Calculations on a sheet of α-SnO [P4/nmm] (2 layers) with DFT (LDA) yield an electron affinity of 3.74 eV. Experiment gives SnO (P4/nmm) an electron affinity of 3.8 eV (printed film about 4 nm thick, UPS). Calculations on the (110) surface of MgO [Fm-3m] (4.5 Å film) with DFT-PBEsol yield an electron affinity of 3.16 eV. In the lab, MgO (Fm-3m) shows an electron affinity of 0.85 eV. With r2SCAN+D4, we obtain for a two-dimensional crystal of monoclinic ordered Sb2Se1.5Te1.5 [C2/m, no. 12] (1 layer) an electron affinity of 4.46 eV. Calculations on the (110) surface of common salt (21.8 Å film) with DFT-PBEsol yield an electron affinity of 1.85 eV. In experiments on NaCl (rock salt, Fm-3m), the electron affinity is 0.5 eV (single crystal, from lowering of Na work function at Na colloids in NaCl, photoconductivity versus photoemission threshold). With PBE+D3(BJ), we obtain for the (11-20) surface of In5P3Sb2 [R3m] (4.3 Å film) an electron affinity of 3.63 eV. With PBE+D3(BJ), we obtain for a sheet of Ga2TeSe [R3m] (2 layers) (remark: doubtful) an electron affinity of 3.87 eV. Calculations on the (110) surface of zinc-blende GaP [F-43m] (9.7 Å film) with LAK yield an electron affinity of 4.13 eV. In the lab, it shows an electron affinity of 3.45 eV (single crystal, (110) face, cleaved surface, approximate preliminary value, photoemission). With r2SCAN+rVV10, we obtain for the (001) surface of monoclinic ordered Si0.5Ge0.5 [C2/c, no. 15] (7.2 Å film, hydrogen-capped) an electron affinity of 3.51 eV. With HSE06@PBE, we obtain for a film with its surfaces parallel to the (010) planes of Ga2AlAsSb2 (about 9 Å thick ({100} on the underlying tetragonal axes)) an electron affinity of 3.66 eV. With DFT-r2SCAN, we obtain for the (010) surface of monoclinic Mg2CdHg2S2Te3 [Cm, no. 8] (6.5 Å film) an electron affinity of 3.65 eV. Calculations on the (001) surface of germanium (15.6 Å film, hydrogen-capped) with PBE+D3(BJ) yield an electron affinity of 3.77 eV. Calculations on a two-dimensional crystal of hexagonal boron nitride [P-6m2, no. 187] (4 layers) with DFT-r2SCAN (remark: doubtful) yield an electron affinity of 1.21 eV. In the lab, BN (cubic, F-43m) shows an electron affinity of -0.3 eV. Calculations on the (110) surface of tetragonal ordered Hf0.5Zr0.5O2 [I41/a, no. 88] (3.6 Å film) with DFT-PBE yield an electron affinity of 2.50 eV. Calculations on the (100) surface of rutile titanium(IV) oxide [P42/mnm, no. 136] (9.3 Å film) with DFT-PBE yield an electron affinity of 5.28 eV. In experiments on TiO2 (rutile, P42/mnm), the electron affinity is 4 eV (single crystal, derived from Au barrier height, assuming effective mass 9 m0, Au Schottky barrier). With DFT-PBE, we obtain for the (100) surface of In3P2As [I-4m2] (8.5 Å film) an electron affinity of 4.06 eV. With HSE06@PBE, we obtain for a two-dimensional crystal of 4H-stannic sulfide [P63mc, no. 186] (2 layers) an electron affinity of 5.03 eV. In experiments on SnS2 (P-3m1), the electron affinity is 4.16 eV (single crystal, 300 K, slight surface contamination, possible band bending, XPS and IPES).